DFT results

PuSn2 (P6/mmm) by PET-OMat-S (machine-learned potential) => formation energy -0.29 eV/atom
monoclinic Ca2Sn4Se3S3 (P2/c), SL with (m, n) = (2, 2) by LDA => V/N 24.4 Å^3/atom
hexagonal AgIn2 (P6_3/mmc) by HSE06 => theoretical band gap Eg 0.00 eV [experiment: AgIn2 (C16, I4/mcm): band gap 0 eV (a metal, no gap)]
MgZn3Hg2TeSSe4 (Cm), 2 + 2 superlattice by PBEsol => V/N 25.4 Å^3/atom
Ti2Ir2SiGe (Pmn21) by r2SCAN => theoretical band gap Eg 0.00 eV
tetragonal NbW2Al (P4/mmm) by r2SCAN => density of electronic states g(E) within roughly 0.4 eV on either side of the Fermi level 0.678 states/eV per atom
InSb2Se, isolated sheet, double layer, interlayer rotation 180°, Sb at the Se top site by r2SCAN+D4 => density of electronic states g(E) within roughly 0.2 eV on either side of the Fermi level 0.407 states/eV per atom
Zn2VSe2S2 (C2), 1 + 1 superlattice by SCAN (remark: doubtful: it includes the strain energy of another functional's geometry) => formation energy -0.75 eV/atom
tetragonal Be8CoIrAl2 (P-4m2), SL with (m, n) = (2, 2) by PBEsol+DMFT => theoretical band gap Eg 0.42 eV
monoclinic Sc6BC (P2/c), SL with (m, n) = (2, 2) by PBEsol => V/N 19.8 Å^3/atom
NaCuMnTeSe (P3m1), 1 + 1 superlattice by BEEF-vdW (remark: doubtful: the gap is so narrow that the bands may be inverted) => harmonic mean of the directional hole effective masses 0.217 m₀
alpha-NbPd3 by r2SCAN => density of electronic states g(E) within roughly 0.4 eV on either side of the Fermi level 0.476 states/eV per atom
CoSe, sheet, two layers, parallel, Se over a hollow by PBEsol+DMFT => largest long-lived d-shell local moment in the paramagnetic state 0.327 μB, largest instantaneous d-shell moment m_inst 1.527 μB, effective mass enhancement 1.606
hexagonal Hf6FeSe2 (P-62m) by r2SCAN => V/N 18.6 Å^3/atom
Ag2AlFeCl6I2 (P1), 1 + 1 superlattice by DD-RSH-CAM => largest local spin magnetic moment μ_spin 4.282 μB
alpha-gallium(III) nitride by PBEsol => theoretical band gap Eg 1.90 eV [experiment: band gap 3.4 eV (2H)]